Computed values

Q: What does r2SCAN meta-GGA give for In substituting for Ga in D019 Ti3Ga (P63/mmc) (1 in 6)?
A: The substitution energy E_sub is 0.82 eV.

Task: estimate the GGA-PBEsol result for a Cu dopant on a Co site (next to 6 Co, 1 Ge and 6 Si) in ordered CoGe0.25Si0.75 (#146) (1 in 16).
Answer: substitution energy E_sub 1.42 eV

Q: What does GGA-PBE give for substitutional Pt in copper (#225) (1 in 27)?
A: The substitution energy E_sub is -0.69 eV.

Task: estimate the LAK result for an As dopant on a C site (site 4 of 4) in ordered Ge0.25Si0.75C (#156) (1 in 16) (remark: doubtful: it includes the strain energy of another functional's geometry).
Answer: substitution energy E_sub 4.25 eV